Computed values

When H migration by the interstitial mechanism in CuAl2 (I4/mcm) (at the highest saddle for diffusion along [001], H next to 4 Al) is calculated with r2SCAN, the closest H-Al contact is 1.91 Å, the d(H–nearest ideal Al site) is 1.81 Å and the site-to-site distance d for the H jump is 1.63 Å.

We ran r2SCAN on the Ru_Al + H_i defect complex in Al (aluminum) (Fm3̄m, #225) (108-site supercell, pair separation 4.41 Å, 1 common host neighbor, H coordinated by 4 Al) and found that its closest H-Al contact is 1.83 Å.